Computed values

PBEsol gives MgY$_{2}$Ag in I$\bar{4}$m2, No. 119 a volume of 24.7 Å³/atom.

GFN1-xTB (tight binding) predicts that Pb$_{5}$SnZnSe$_{7}$ in R3m, No. 160 (P = 1.5 GPa) has a volume of 24.4 Å³/atom.